Calculated properties

formula; space group; system; method; remark; work function [eV]
Ge4Se3S; -; substitutional Sb impurity at the S site (SbS) in a sheet, 1 out of 4; HSE; -; 4.70
monoclinic WMoTe4; Pm; 2D form, N = 2 layers; PBE+D3(BJ); -; 4.40
ReSTe; P63mc; sheet, 4 layers; GGA-PBE; doubtful; 2.90
orthorhombic HfZrAs4; Pmn21; (100)-oriented surface, 7.3 Å thick; LDA; -; 4.73
Ge3Si3P4As2; -; substitutional S impurity at the As site (SAs) (next to 2 Ge and 1 Si) in a sheet, doped with 25% sulfur; GGA-PBE; doubtful; 3.82
orthorhombic PdPt5Ge3; Amm2; (010)-oriented surface, 5.8 Å thick; GGA-PBE; -; 5.10
W3Ge2Si4; C2/m; (010) surface, 9.2 Å film; RPBE; -; 4.29
monoclinic Na6ZnSn2; C2/m; (010)-oriented surface, 5.4 Å thick; r²SCAN; -; 2.25
cubic RuAl2Co; Fm-3m; (110)-oriented surface, 6.2 Å thick; GGA-PBE; -; 4.90
hexagonal MoRu3; P63/mmc; (0001)-oriented surface, 8.6 Å thick; LDA; -; 5.04
monoclinic PdNb2S6; C2/m; 2D form, 1-layer; r2SCAN+rVV10; -; 5.77
orthorhombic Pt2GeSi; Pmma; (100)-oriented surface, 9.8 Å thick; r²SCAN; -; 4.86